First-principles data

Q: What does r²SCAN+rVV10 give for Rb4YI7 (C2/m)?
A: The average volume per atom is 51.1 Å³ per atom.